DFT results

Formula & Symmetry & Case & Method & Remark & Result \\
\hline
GeSi5N8 & I-4 & neutral vacancy on the Si sublattice (site 1 of 2), 28-atom cell, chemical potentials of the pure elements & PBE & - & formation energy E_f 10.0 eV \\
NbV5Ga2 & P-4m2 & - & r2SCAN & doubtful: it includes the strain energy of another functional's geometry & formation enthalpy -0.2 eV per atom \\
Sb2SeTe2 & C2/m & (010) surface, 6.3 Å film & PBEsol & - & EA 4.3 eV \\
CuZnSe2 & R3m & (11-20) facet, 5.8 Å thick film & r2SCAN & - & E_vac − EF 5.8 eV \\
RuGe & Pm-3m & (110) facet, 10.6 Å thick film & rev-vdW-DF2 & doubtful: it includes the strain energy of another functional's geometry & surface energy 1.4 J m⁻² \\
Zr2Br3Cl5 & P1 & - & TPSS & doubtful & direction-averaged hole mass mh (harmonic mean) 3.220 m_e \\
In4P2AsSb & Pmm2 & - & PET-MAD-S 1.6+D3(BJ) (machine-learned potential) & - & Debye temperature ΘD from the average sound velocity 240.5 K \\
NiS2O8 & R3 & Cl substituting for O (site 4 of 8), 1 in 24 & r2SCAN & doubtful: it includes the strain energy of another functional's geometry & energy of substitution 0.2 eV \\